Computed values

1. ScSeCl (Pmmn, No. 59): r²SCAN+D3(BJ) theoretical lowest direct bandgap 1.754 eV